First-principles data

Task: estimate the r2SCAN+U with the gap of HSE06, with independent particles result for Na17Fe5O16 [Cm] (gap: HSE06, wavelength: 234, period: 100, width: 30, height: 150).
Answer: film n at 234 nm 2.19 and film extinction coefficient at 234 nm 0.73